DFT results

m-HfO₂(001) on a-SiO₂, Hf atom (bonded to 6 O at 1.95 to 2.32 Å; 3.4 Å from the defect's centre; 1.4 Å into the monoclinic HfO2 from the interface) at an O vacancy with added 2 H (charge +4; 0.1 Å into the amorphous SiO2 from the interface) in a stack by r²SCAN ΔSCF on HSE06 geometries (remark: atoms' shifts narrowly missed their lab check; one small model of the interface; the passivant doesn't stay bonded at the defect; a final state kept from drawing electrons into an empty level; the frozen core made Hf's shifts 21% too large in test molecules) => Hf 4f binding energy shift with respect to the average peak position within the monoclinic HfO₂ without the defect 1.88 eV
OH-terminated 4H-SiC(0001), one OH per outermost Si atom, ordered monolayer of the silanetriol C12H12O3Si (O-H* + R-Si(OH)3 → O-Si(OH)2R* + H2O, R = biphenyl-4-yl), surface density 4.07 molecules per nm², 2 in each cell by r²SCAN+rVV10 on rev-vdW-DF2 geometries (remark: not checked against measurements; on the hexagonally stacked one of this polytype's two terraces; the silanes aren't cross-linked) => monolayer formation energy per molecule from the uncoated substrate and the vapor (negative values favorable) -0.82 eV
acac loss from adsorbed Ir(acac)(CO)₂, giving Ir(CO)₂* and acac*, over Ir(111) at a precoverage of 6.2 CH₃ per nm², 1.61 nm² cell, acac: acetylacetonate by optB88-vdW//rev-vdW-DF2 (remark: the same calculation in rev-vdW-DF2 missed its lab check on clean surfaces' barriers; DFT didn't follow the whole path) => activation energy (Ea) relative to the adsorbed reactant state 2.07 eV, transition-state level on the energy profile, with the gas-phase reactant as zero 0.39 eV, TS energy shift, covered minus clean surface, gas-referenced 2.18 eV
OsAl [Pm-3m], freestanding 1.95-nm-thick (100)-oriented thin film, thickness 13 atomic layers, two Al-terminated surfaces, T = 300 K, I ∥ [010], resolved by atomic-sphere weights by DFT-r2SCAN => fraction of the ballistic conductance carried by layer 7 from the top (Al) 0.5 %
pentatungsten trisilicide (W₅Si₃) [I4/mcm], Cl at a vacancy of W near W on Si's site, replacing one 8h Si atom by DFT-PBEsol (remark: not checked against measurements) => formation energy relative to that of Cl on Si's site, at the 8h Si site -0.12 eV
monoclinic zirconium dioxide [P2₁/c], defect pair of a carbon substitutional on oxygen and a silicon substitutional on zirconium, lowest-energy configuration for each charge state by DFT-r2SCAN (remark: not checked against measurements) => ε(3+/2+) − Ev 2.07 eV, linear pressure coefficient of ε(+3/+2) − E_VBM -14 meV/GPa, pressure coefficient of the (+3/+2) transition level relative to the conduction band, as depth below the CBM 15 meV/GPa
iron (Fe) [Im-3m], (110) cleavage through a layer of interstitial H, H areal density 4.55 nm⁻², i.e. 1 per 4 in-plane primitive cells, uncharged cell, interlayer spacing 1.97 Å at the cut by DFT-PBEsol => segregation energy per H atom from the bulk to the relaxed fracture surface (negative for an embrittler) -1.07 eV, relative change in relaxed cleavage energy compared with the pristine crystal -13.3 %
TiBr₄* dissociation to TiBr₃* + Br* on the (110) face of Al-terminated Al₃Ti carrying 3.6 CH₃CH(CH₂)CH₃ per nm², lateral cell area: 1.4 nm² by rev-vdW-DF2 (remark: this method missed its lab check on clean surfaces' barriers; the layer rearranges into a higher form than its reference, and a lower one may exist) => transition-state level on the energy profile, with the gas-phase reactant as zero 0.37 eV
layered hexagonal (held flat) AlN with Si on 6.25% of the cation sites and compensating vacancies on 2.08% of the cation sites, clamped to the wurtzite phase's (0001) plane at -3% biaxial strain, one quasi-random Al44Si3N48 cell by HSE06 on r²SCAN+rVV10 geometries (remark: this method missed its lab check) => theoretical energy gap (counting any defect levels) 4.76 eV
elementary step CH₂NH₂* → CH₂NH* + H* on the Al/Cu-terminated θ-CuAl₂(101) surface by harmonic transition-state theory on rev-vdW-DF2 (remark: this method missed its lab check on barriers) => log10 kf(200 °C) in s⁻¹ 3.1, log10 kf(300 °C) in s⁻¹ 4.8, log10 kf(400 °C) in s⁻¹ 6.1, base-10 logarithm of the per-site reverse rate constant in s⁻¹ at 300 °C and unit coverages 3.4
wurtzite-structured ZnO(10-10) with no adsorbates, reaction Ta(NMe2)5 → Ta(NMe2)4* + NMe2* (dissociative adsorption), lateral cell area of 1.34 nm² by RPBE//r²SCAN+rVV10 (remark: not checked against measurements) => adsorption energy before reaction (negative if bound) 1.14 eV, reaction energy relative to the separated reactants 0.35 eV
hydroxylated (001)-oriented monoclinic HfO₂ surface with 7.6 × 10¹⁴ bridging OH/cm², band of the O-H stretch of hydrogen-bonded OH bonded to two Hf (the lower in wavenumber of 2 such; one mode per cell) at the reacting site after the step O-H* + O-HfCl3* → (O)2HfCl2* + HCl (earlier: HfCl4 binds at O-H and loses Cl as HCl; one surface proton had also moved), A_cell = 1.1 nm² by DFT-PBEsol (remark: not checked against measurements; the product may have lower forms) => absolute IR intensity A per cell (E-field perpendicular to the surface) 2.1 km/mol
bixbyite indium(III) oxide [Ia-3], defect pair of a fluorine substitutional on oxygen and a zinc substitutional on indium, lowest-energy configuration for each charge state by DFT-r2SCAN (remark: the supercell may bias an open shell's anisotropy; not checked against measurements) => lowest principal value of the defect elastic dipole, q = +1, Fermi energy at the valence-band maximum (expansion positive) -6.7 eV, elastic dipole tensor, middle principal component, q = +1, EF at VBM, positive if the defect expands the lattice -3.2 eV, P_max(q = +1, EF = E_VBM), largest eigenvalue of the elastic dipole tensor (positive = expansion) -0.8 eV
amorphous InGaZnO_x (In/Ga/Zn molar ratio 3/2/1), O atom (bonded to 4 In; 2.68 Å from the defect) at an O vacancy with one H 2.8 Å away (charge -1; as H on metal; the missing O was bonded to 4 In; the metals nearest to the vacant site are In at 1.7 Å, In at 2.0 Å, In at 2.2 Å, In at 2.4 Å and Ga at 3.4 Å) by HSE06 on r²SCAN geometries (remark: such values missed their lab check; a learned potential made the glass; it may ionize in a larger cell; metals trap two of the electrons, and in HSE06 such forms are almost never as stable as charge +1) => C_Q(¹⁷O) 3.02 MHz
Al on Hf's site in a stack of monoclinic HfO2(001) between TiN(111) electrodes, 7.5 Å from the electrode's outer plane at interface 2, in the monoclinic HfO2, at a site bonded to 7 O, 6.3×10¹³ per cm² by DFT-r2SCAN (remark: one site in one model) => number of electrons donated to the metal gate by the defect, Bader partitioning 0.04, minimum bond length at the Al atom (Al–O bond) 1.850 Å, net atomic charge of Al from Bader analysis 2.60 e
amorphous InGaZnO_x (In/Ga/Zn molar ratio 2/1/2), Zn atom (with a share of the trapped electrons; neighbours O at 1.94, 2.04 and 2.06 Å; nearest metal Zn at 2.44 Å; 4.71 Å from the defect) at interstitial H (charge -1; as a hydroxyl; nearest metals Zn at 2.6 Å, In at 2.6 Å, In at 2.9 Å, In at 2.9 Å and In at 3.0 Å) by r²SCAN ΔSCF (remark: not checked against measurements; a learned potential made the glass; it may ionize in a larger cell; metals trap two of the electrons, and in HSE06 such forms are almost never as stable as charge +1; without the cell's charged background, about 0.2 eV higher per unit of positive charge) => Zn 2p core-level shift (CLS) from the mean Zn binding energy in the pristine film -0.52 eV
Si(110) with one F bonded to every outermost Si atom, etch step (*Si)SiF3 + Br(g) → *Si• + SiBrF3(g) (Br• breaking the last Si-Si back bond; once the site has reacted with 2 F2), A = 1.25 nm² per surface cell by RPBE//r²SCAN+rVV10 (remark: not checked against measurements; without the halogen atom's spin-orbit coupling) => adsorption energy before reaction (negative if bound) 0.04 eV, reaction energy at infinite separation of both reactants and products -3.97 eV, reaction energy from the separated reactants to the adsorbed products, before desorption -3.42 eV
hydroxylated β-Ga2O3(010), with 5.8 terminal OH and 5.8 bridging OH per nm², reaction OH* + AcOH → OAc* + H2O (surface group's replacement), 1.37 nm² cell by RPBE//r²SCAN+rVV10 (remark: not checked against measurements) => adsorption energy before reaction (negative if bound) -0.26 eV, E_rxn (separated products vs. separated reactants) -0.25 eV, reaction energy from separated reactants to adsorbed products, before desorption -0.23 eV, energy needed to release the adsorbed product into the gas phase -0.02 eV
second transition state in the aqueous cleavage of the Si-O bond of Si(OH)3-OGe(OH)3 (a cluster model of SiGe's oxide) by water (helped by NH3), 3 further explicit waters, etchant at 1 mol/L, associative path; at this point: Si-O breaks by B3LYP-D4/C-PCM => Si–O distance to the leaving group 2.327 Å, imag. freq. (abs. value) 179 cm-1
dissociation of adsorbed SiH₂I₂ into adsorbed SiH₂I and I on the Cl-covered, Si-terminated Mo₃Si(110) surface (8.9 Cl nm⁻²), lateral cell area: 1.35 nm² by harmonic transition-state theory on optB88-vdW//rev-vdW-DF2 (remark: the same calculation in rev-vdW-DF2 missed its lab check on clean surfaces' barriers; it may split as it lands; the layer rearranges into a higher form than its reference, and a lower one may exist) => log10 kf(200 °C) in s⁻¹ -22.3, log10 kf(300 °C) in s⁻¹ -16.3, log10 kf(400 °C) in s⁻¹ -12.1
low-density non-crystalline InGaZnO₄ (mass density 5.53 g/cm³), O atom (neighbours Ga at 1.83 Å (which has 4 O), Zn at 2.05 Å (4 O), In at 2.31 Å (4 O), In at 2.60 Å (6 O); 3.31 Å from the defect) at an O vacancy holding one H (charge 0; as H on metal; the missing O was bonded to 2 In and 1 Ga; nearest metals In at 1.7 Å, In at 2.1 Å, Ga at 2.9 Å, Zn at 3.0 Å and Ga at 3.1 Å) by HSE06 on r²SCAN geometries (remark: not checked against measurements; a learned potential made the glass; it may ionize in a larger cell; this form is never the stable one in HSE06) => ¹⁷O Fermi contact term -56.4 MHz, smallest-magnitude principal component of the oxygen-17 hyperfine interaction -48.0 MHz, intermediate-magnitude principal value of the ¹⁷O hyperfine tensor -48.1 MHz, ¹⁷O hyperfine principal value (largest in magnitude) -73.3 MHz
defect complex of W_Zn and H near the interface of amorphous Al₂O₃ on amorphous InGaZn₄O₇, d_int = 0.0 Å (in a-Al₂O₃, from interface #1) by TASK (remark: one site in one model; the glass itself may hold the carrier; the passivant doesn't stay bonded at the defect; includes a wider rearrangement of the stack; its depth differs with its charge; the same calculation in HSE06 missed its lab check) => defect level (+3/+2) above EV of a-InGaZn₄O₇ 1.89 eV
α-cristobalite SiO₂(101) surface with a single-silanol density of 4.9 nm⁻², reaction O-Co(iPr-amd)* + NH3 → O-Co(NH2)* + HiPr-amd (co-reactant's ligand exchange; following O-H* + Co(iPr-amd)2 → O-Co(iPr-amd)* + HiPr-amd; the grafted Co is bonded to one O and one OH of the surface; iPr-amd = N,N'-diisopropylacetamidinato), lateral cell area of 1.63 nm² by HSE06-D3(BJ)//r²SCAN+rVV10 (remark: r2SCAN+rVV10 missed its lab check on barriers; a barrierless path may exist; the reference surface isn't in its lowest form; the reference surface relaxed to a lower form) => forward reaction barrier from the adsorbed state 0.72 eV, apparent barrier referenced to separated reactants -0.26 eV, backward barrier from the adsorbed products 0.22 eV, overall kinetic barrier for reaction and desorption (largest cumulative climb between any state and a later one) 2.15 eV
tantalum nitride (TaN) [P-6m2], cleavage fracture on a (10-10) plane decorated with Si_N substitutional defects, WC-type structure, 2.95 Si per nm² or 1 per 4 primitive surface cells, neutral cell, cleaved between planes 1.70 Å apart, N-terminated on one side and Ta-terminated on the other by DFT-r2SCAN (remark: r2SCAN probably overstates the clean faces' magnetism; the guest affects this cut only indirectly) => cleavage stress σ at an opening of 2.2 Å (unrelaxed) 2.79 GPa
biaxially strained (+3.0%) clean Si(001)-(2×1), reaction In (second layer) + Si (top layer) → In (top layer) + Si (second layer) (direct exchange between the top two layers; the two bonded atoms swap places directly, with no adatom or vacancy to help), lateral cell area of 2.51 nm² by RPBE//r²SCAN+rVV10 (remark: not checked against measurements; a bare dimer is flat rather than buckled in some state; on this stretched face a flat dimer may be lower) => energy of the products relative to the reactants -0.67 eV
the aqueous cleavage of the Zr-N bond of Zr(OH)3-NHZr(OH)3 (a cluster model of the oxidised surface of a nitride of Zr) by water, 3 further explicit waters, in pure water, hydrolysis by LC-ωPBE-D3(BJ)/SMD//B3LYP-D4 (remark: this method missed its lab check; rough, as its top isn't a saddle; the metal has fewer neighbors than in many solids, so may react far more easily than its film; the metal may hold too few waters; ωB97M-V's barriers on metals are below measured ones; forms with a further bridge, which can be much lower, were left out) => overall free-energy barrier ΔG‡ (25 °C, largest climb from the reactants or any earlier minimum) 56.1 kJ mol⁻¹, common logarithm of the transition-state theory (TST) rate per bond per second in pure water at 25 °C 3.0
amorphous InGaZnO_x (In/Ga/Zn molar ratio 1/1/2), Zn atom (bonded to 4 O; 2.92 Å from the defect) at interstitial H (charge +1; as a hydroxyl; nearest metals In at 2.7 Å, In at 2.8 Å, Zn at 2.9 Å, Zn at 2.9 Å and Ga at 3.1 Å) by LAK on r²SCAN geometries (remark: such values missed their lab check; a learned potential made the glass) => ⁶⁷Zn C_Q -26.8 MHz
In_Ti in TiSi(210) (Si/Ti-terminated, site depth 0.4 Å), b < c < a setting by rev-vdW-DF2 (remark: this method missed its lab check on pure metals) => ΔE for host + InH₃(g) → host with In in place of one Ti + 3/2 H₂(g) + Ti(s) -0.53 eV, segregation energy relative to the equivalent site 5.1 Å below the surface (negative if this site is favored) -2.48 eV
5-coordinated surface site of GaF₃ (01-12), ligand transfer F* + NbCl5 → Cl* + NbFCl4, which hands Cl to a top Ga atom (originally bonded to 5 F), A = 2.01 nm² per surface cell by RPBE//r²SCAN+rVV10 (remark: r2SCAN+rVV10 missed its lab check on barriers; a lower path may exist; a more strongly bound state lies off this path; no saddle was found; the ligand ends on another atom) => overall barrier height with desorption, max(Ej − Ei) for state j after state i 0.00 eV
β-silicon nitride [P6₃/m], silver substitutional on silicon, q = -2, S = 1/2, approximate Cs symmetry by DD-PBE0 on HSE06 geometries => spin population summed over all Ag atoms 0.42 electrons, spin population summed over all N atoms 0.54 electrons, spin population summed over all Si atoms 0.03 electrons
tetragonal perovskite BTO, palladium substitutional on barium by DD-RSH-CAM (remark: the perfect host is probably unstable at 0 K; less sure for a partly filled d or f shell) => ε(-/2-) − Ev 3.98 eV, Ec − ε(-/2-) 0.33 eV
fluorine-terminated m-ZrO₂(-111) with a F surface density of 18.0 nm⁻², top Zr atom (originally bonded to 6 F; already out on the surface, 6.4 Å from its lattice site) carrying 3 NH2 (the surface has 3 F fewer), 1.33 nm² supercell with the surface rebuilt by r²SCAN+rVV10 (remark: includes a rearrangement of the surface; the surface has many rebuilt forms, and lower ones may exist; the surface is metastable, as it has a lower form) => atomic charge of Zr from Bader analysis 2.68 e, total Bader charge of the ligands -1.68 e, outward displacement of the Zr atom -0.80 Å, minimum Zr-surface bond length 2.04 Å, no. of Zr-surface bonds left 2